DFT results

Compound, Symmetry, Case, Method, E_f [eV]
Ti6AlTlN2, No. 225, "neutral V_Al defect, 40-atom cell, μi = μi(pure element)", PBE, 2.59